Formula, Space group, System, Functional, Remark, Result
polar orthorhombic (Pca21) HfO2 with Gd on 3.12% of the cation sites and Nb on 3.12% of the cation sites, -, "stress-free, Hf30GdNbO64 SQS supercell, one configuration", DFT (r2SCAN), not checked against measurements, mean optical dielectric constant 4.76
polar orthorhombic (Pca21) ZrO2 with Sr on 6.25% of the cation sites and Mo on 6.25% of the cation sites, -, "stress-free, Zr28Sr2Mo2O64 SQS supercell, one configuration", r2SCAN+rVV10, "not checked against measurements; uncertain, as one strain is very soft", "B_H 166 GPa; isotropic aggregate shear modulus, (G_V + G_R)/2 90 GPa"
β-Si3N4, P63/m, "Si on N's site next to a vacancy of N, charge -3, spin 1/2, on the N site with 3 Si at a mean 1.74 Å and the N site with 3 Si at a mean 1.74 Å, about C1 symmetry, nucleus: Si with 4 N at 1.69 to 1.75 Å, 5.23 Å from the atom with the most spin", PBEsol on HSE06 geometries, -, spin-up minus spin-down electron count in the atom's Voronoi cell 0.012 electrons
Mo, "Im-3m, cubic", under [111] uniaxial tensile stress, DFT (r2SCAN), this method missed its lab check; in r2SCAN an instability sets in before the peak, ideal strength in tension (first peak of the true stress vs. strain curve) 32.2 GPa; theoretical strength as a fraction of the modulus of elasticity E 0.120
an O vacancy near the interface of amorphous Al2O3 on amorphous InGa3Zn2O8, -, "6.7 Å into the amorphous InGa3Zn2O8 from interface 2, total charge +2, reaction: H in the O vacancy + H on a nearby anion → the vacancy + H2", hybrid DFT (HSE06), one path at one site in one model; the reactants have a lower arrangement; not checked against measurements, barrier for the forward reaction 1.26 eV; total-energy change from initial to final state 1.07 eV
H + Co system (two neutral atoms in free space), -, "lowest electronic state found, unrestricted calculation", scalar-relativistic r2SCAN, -, number of spin-up minus spin-down electrons with the atoms 0.25 Å apart 2; number of spin-up minus spin-down electrons with the atoms 0.3 Å apart 2; number of spin-up minus spin-down electrons with the atoms 0.35 Å apart 2; number of spin-up minus spin-down electrons with the atoms 0.4 Å apart 2; number of spin-up minus spin-down electrons with the atoms 0.45 Å apart 2; number of spin-up minus spin-down electrons with the atoms 0.5 Å apart 2
interstitial F at the coincidence interface of Al3Sc(111) with two sheets of graphene, -, "one solute atom per 0.87 nm², matched at 3:16 surface cells, rotated by 30°, graphene strained by 1.8% and 1.8%", r2SCAN+rVV10, "not checked against measurements; an idealized interface, with no sites tried inside the graphene", lowest segregation energy relative to an interstitial site in bulk Al3Sc (negative = favored) -2.43 eV
aqueous Si-N scission with H3PO4 as the etching species (Si(NH2)3-N(CH3)2 cluster for SiCN), -, "3 additional explicit water molecules, 1 M etchant, associative mechanism", ωB97M-V/C-PCM//B3LYP-D4, "this method missed its lab check; the change with temperature is unreliable; probably overstates the barrier, as another protonated group would leave first; ωB97M-V's Si-N barriers are far below those from measured etch rates", log10 of the Eyring rate constant per bond (s⁻¹) at 80 °C and 1 M etchant 5.9; log10 of the Eyring rate constant per bond (s⁻¹) at 160 °C and 1 M etchant 7.3
amorphous ternary oxide containing gallium and zinc in a mole ratio of 1 to 1, -, "Zn atom (bonded to 3 O; 3.97 Å from the defect) at an O vacancy (charge 0; the missing O was bonded to 1 Ga and 3 Zn; nearest metals Ga at 1.6 Å, Zn at 1.8 Å, Zn at 2.5 Å, Zn at 2.7 Å and Ga at 3.6 Å)", LAK on r2SCAN geometries, such values missed their lab check; a learned potential made the glass, C_Q (e²qQ/h) of ⁶⁷Zn 56.5 MHz
Al2O3/GaN(0001) interface, -, "interstitial H (charge -1; 5.0 Å into the amorphous Al2O3 from the interface at the N face (000-1) of GaN; nearest its centre are H at 0.0 Å, Al at 1.8 Å and Al at 2.0 Å) in a stack", PBEsol on HSE06 geometries, atoms' shifts narrowly missed their lab check; one small model of the interface; the glass has partly ordered, defect-induced initial-state Al 2p CLS of a single atom at 3.0 Å from the centre of the defect -0.31 eV; defect-induced initial-state O 1s CLS of a single atom at 3.0 Å from the centre of the defect -0.27 eV; defect-induced initial-state O 1s CLS of a single atom at 3.2 Å from the centre of the defect -0.28 eV
alpha-Al2O3, -, "As_Al, defect charge +2, conc. 1E20 cm-3, w/o free-carrier scattering, directional avg.", HSE06 (partly with r2SCAN force constants) + T-matrix and Boltzmann transport, the same calculation in r2SCAN missed its lab check on dopants that give free carriers; the defect's scattering is probably a little low, lattice thermal conductivity at 300 K with defect scattering from force-constant changes only 34.6 W/(m K)
Ir on Pt's site in free-standing monolayer 1T-PtSe2, -, -, rev-vdW-DF2, not checked against measurements, formation energy when neutral (from fcc Ir and fcc Pt) 0.89 eV
zb-Al0.67Sc0.33N:Y with Y on 8.33% of cation sites, -, "stress-free, Al28Sc16Y4N48 SQS supercell, one configuration", DFT (PBEsol), not checked against measurements, energy relative to the wurtzite phase 127.9 meV per formula unit
gas-phase reaction ZrCp2Me2 → ZrCpMe2 + Cp, -, -, ωB97M(2)//PBE0-D3(BJ), not checked against measurements, bond dissociation enthalpy at 298 K 446.8 kJ mol⁻¹
asymmetric 82° (-5 5 -6)/(2 1 -1) GB in θ-phase CuAl2, -, -, RPBE, not checked against measurements; sensitive to the k-points, grain boundary energy (γ_gb) 0.27 J m⁻²
InGaZnO4 in the amorphous phase, -, "In atom (bonded to 5 O; 2.92 Å from the defect) at interstitial H (charge +1; as a hydroxyl; nearest metals Zn at 2.4 Å, Ga at 2.5 Å, In at 2.8 Å, In at 2.9 Å and Zn at 2.9 Å)", DFT (r2SCAN), "such values missed their lab check, which had only other elements; a learned potential made the glass; includes a lasting rearrangement of the glass", ¹¹⁵In quadrupole coupling C_Q (eQV_zz/h) 301 MHz; asymmetry η_Q of the quadrupole coupling tensor 0.54
clean (100) surface of MgO, -, "O atom (bonded to C, and to Mg of the surface) of intact adsorbed HCOOH, surface coverage 0.71 nm⁻²", r2SCAN on r2SCAN+rVV10 geometries, "at best metastable, as a reacted form is lower", "Bader atomic charge q(O) in the electronic ground state -1.35 e; Bader atomic charge q(O) in the core-hole final state, hole charge counted -0.74 e; Bader electron gain ΔN of the adsorbate in response to core ionization (overestimates the transferred charge) 0.25"
tetragonal (P42/nmc) HfO2 with N on 3.12% of the anion sites and F on 3.12% of the anion sites, -, "no applied stress or strain, modeled with a Hf32O60N2F2 cell", r2SCAN+rVV10, "the tetragonal cell is distorted, and is tetragonal only on average", volume per cation 33.33 Å3
the gas-phase reaction BMe2(NEtMe) → BMe2 + NEtMe, -, -, a collision-limit estimate on ωB97M(2)//PBE0-D3(BJ), not checked against measurements, log10 of an upper bound on the high-pressure rate constant in s⁻¹ at 200 °C -37.2; log10 of an upper bound on the high-pressure rate constant in s⁻¹ at 300 °C -27.1; log10 of an upper bound on the high-pressure rate constant in s⁻¹ at 400 °C -20.1
NH2 adsorbed on bare α-MoO3(010), -, "coverage 0.77 per nm², intact", rev-vdW-DF2//r2SCAN+rVV10, not checked against measurements, "adsorption energy, negative when adsorption is favourable -1.26 eV"
Si(001)-(2×1)-H surface with the in-plane lattice strained +3.0% from its unstrained value, -, "reaction GeH4(g) + H* → GeH3* + H2(g) (exchange with a surface group; the two bonds swap partners) at a surface Si atom, 2.51 nm² supercell", transition-state theory on r2SCAN+rVV10, not checked against measurements; a lower path may exist, "log₁₀ of the rate of crossing the barrier from the gas, per free site, in s⁻¹, at p = 1 Torr and T = 400 °C -14.3; log₁₀ of the rate of crossing the barrier from the gas, per free site, in s⁻¹, at p = 1 Torr and T = 600 °C -10.0; log₁₀ of the rate of crossing the barrier from the gas, per free site, in s⁻¹, at p = 1 Torr and T = 800 °C -7.3; log₁₀ of the rate of crossing the barrier from the gas, per free site, in s⁻¹, at p = 1 Torr and T = 1000 °C -5.4; log10 of the rate coefficient in s⁻¹ for crossing the barrier out of the adsorbed state at 400 °C -6.5"
reaction Al(CH3CH(CH2)CH3)2(EtCp)* → Al(CH3CH(CH2)CH3)2* + (EtCp)* on Al/Co-terminated CoAl(110), -, -, r2SCAN+rVV10//rev-vdW-DF2, the same calculation in rev-vdW-DF2 missed its lab check; the program warned about an electronic state; the slab's lower magnetic state isn't used, transition-state energy relative to the adsorbed reactant 0.69 eV
oxygen vacancy in amorphous In–Ga–O (In:Ga = 2:1), -, "number of atoms: 180, sample index: 1, Fermi level: CBM, reference: ½O2", hybrid DFT (HSE06), a learned potential made the glass; not checked against measurements, "formation plus migration energy for long-range diffusion, from the lowest-energy site, charge state +2 2.67 eV"
ZrIr, "Cmcm, orthorhombic", -, RPBE + Boltzmann transport, the same calculation in r2SCAN missed its lab check, phonon-limited electrical resistivity along a at 295 K 8.06 μΩ cm; ρ_ph along the b axis at 295 K 43.4 μΩ cm; c-axis phonon-limited resistivity at 295 K 15.8 μΩ cm; direction-averaged phonon-limited resistivity at 295 K 14.3 μΩ cm